Calculated properties

Calculations on wurtzite AlN with 16.7% Y on the cation sublattice ((0001) film, 0% epitaxial strain, one Al40Y8N48 SQS supercell, single-domain state) with r2SCAN (remark: the same calculation in r2SCAN+rVV10 missed its lab check) yield a d33,f (clamped film, out-of-plane) of 5.98 pm/V.

Calculations on Mo5Si3 (space group I4/mcm) (off-stoichiometric, +0.2 at.% Si) with PBEsol + transition-state theory with r²SCAN vibrations (remark: the same calculation in r2SCAN missed its lab check on diffusion in compounds; a lower path may exist) yield an activation energy for net-transport (non-tracer) diffusion of whole formula units in the basal plane at 300 °C of 5.06 eV, a lg(D_⊥c/(cm²/s)) for net, non-tracer transport of complete formula units, T = 100 °C of -70.8, a lg(D_⊥c/(cm²/s)) for net, non-tracer transport of complete formula units, T = 300 °C of -46.5 and a lg(D_⊥c/(cm²/s)) for net, non-tracer transport of complete formula units, T = 400 °C of -39.9.

Calculations on the reaction ethanedithiol → C2H5S2* + H* (by C-H scission; ethanedithiol = 1,2-ethanedithiol) on bare Ru(0001) (1.01 nm² cell) with r²SCAN+rVV10 yield a d_TS(C–H) of the bond cleaved in the reaction of 1.43 Å and a lower bound for the imaginary normal-mode frequency of the first-order saddle point of 915 cm^-1.

Calculations on a Ga atom (bonded to 4 O; 3.77 Å from the defect) at interstitial H (charge -1; as a hydroxyl; nearest metals Zn at 2.3 Å, In at 2.6 Å, Ga at 2.7 Å, In at 2.8 Å and Ga at 2.8 Å) in amorphous indium gallium zinc oxide with an atomic ratio of In:Ga:Zn = 1:1:4 with r2SCAN (remark: such values missed their lab check; a learned potential made the glass; it may ionize in a larger cell; metals trap two of the electrons, and in HSE06 such forms are almost never as stable as charge +1; the sign means little, as η is near 1) yield a ⁷¹Ga QCC (C_Q) of -14.0 MHz and a quadrupole asymmetry parameter η of 0.93.

With DD-r²SCAN, we obtain for zirconium in an interstitial position in diamond cubic Si (ground-state configuration in each charge state) (remark: the spin is unsure) a transition level ε(+/0) measured from the VBM of 0.81 eV, a ∂(ε(+1/0) − E_VBM)/∂P of -17 meV/GPa and a pressure coefficient of the (+1/0) transition level relative to the conduction band, as depth below the CBM of 0 meV/GPa. As measured, Si (Fd-3m) has a defect level below the conduction band of 0.41 eV (single crystal, for Zr, donor, interstitial Zr, DLTS).

With ωB97M-V//ωB97X-D3(BJ), we obtain for gaseous In(allyl)Me2 (name: (allyl)dimethylindium) (remark: not checked against measurements) a vertical ionisation energy (VIE) of 8.02 eV, an adiabatic IP of 7.08 eV, an adiabatic electron affinity including structural rearrangement of the anion of 0.46 eV and a vertical detachment energy of the rearranged anion of 1.18 eV.

With HSE06, we obtain for polar orthorhombic (Pca21) ZrO2 with Ga on 3.12% of the cation sites, Sc on 3.12% of the cation sites and compensating vacancies on 1.56% of the O sites (stress-free, one quasi-random Zr30GaScO63 cell, single domain, axis 1 the long one and 3 along the polarization as counted from fluorite) (remark: not checked against measurements) an elastic stiffness C11 of 325 GPa, an elastic stiffness C22 of 392 GPa, an elastic stiffness C33 of 395 GPa, an elastic stiffness C23 of 130 GPa, an elastic stiffness C13 of 96 GPa and an elastic stiffness C12 of 126 GPa.

Calculations on the reaction H2 → H* + H* (dissociative adsorption) on clean α-Al2O3(0001) surface (1.37 nm² slab cell) with HSE06-D3(BJ)//r²SCAN+rVV10 (remark: not checked against measurements) yield a pre-reaction adsorption energy, negative when bound of -0.25 eV and a product energy referenced to the separated reactants of -0.57 eV.

Calculations on Hf-substituted perovskite CaTiO3 (5 Hf on Ti sites per 8 formula units) (one SQS supercell relaxed to zero stress, P1 symmetry, pseudocubic a ≤ b ≤ c) with LDA (remark: not checked against measurements; the cell is polar, so this may be a frozen ferroelectric's response; includes local shifts around the defects) yield a polarization estimated from nominal ionic charges of 5.2 μC cm⁻².

Calculations on the recoil ejection of GeH2 from the surface of (100)-oriented Si0.5Ge0.5 (2×1 reconstruction, starting termination of one H per dimer atom, subsequent HF uptake of 3.3 nm⁻²) (COM kick to GeH2 along the outward normal, 2 Ge-Si bonds to slab, group's Ge at depth 3.16 Å from topmost atom, A_cell = 1.22 nm², T = 0 K) with r2SCAN yield a mean length of its Ge-Si bonds to the surface (before the kick) of 2.37 Å, a mean Ge-H bond length within the group (before the kick) of 1.54 Å and a total Bader charge of the group before recoil of -0.21 e.

With r2SCAN, we obtain for In2O3 (Ia-3) with Ge on 3.12% of the In sites (9.5×10²⁰ cm⁻³) (periodic array of neutral dopants, site beside 6 O, at the undoped r2SCAN lattice, site symmetry -3, no spin-orbit coupling) (remark: the same calculation in HSE06 missed its lab check; another form is close in energy, and other methods may prefer it) a Fermi energy measured from the top of the valence band of 2.754 eV, a shift of the absorption edge to higher energy of 1.120 eV, a conduction-electron optical mass m_opt of 0.391 mₑ and a bare plasma energy of 1.83 eV.

Calculations on the gas-phase reaction LaCp2Me → LaCp2 + Me with a collision-limit estimate on r²SCAN-D4//PBE0-D3(BJ) (remark: not checked against measurements) yield a log10 of an upper bound on the high-pressure rate constant in s⁻¹ at 200 °C of -10.1, a log10 of an upper bound on the high-pressure rate constant in s⁻¹ at 300 °C of -5.5 and a log10 of an upper bound on the high-pressure rate constant in s⁻¹ at 400 °C of -2.2.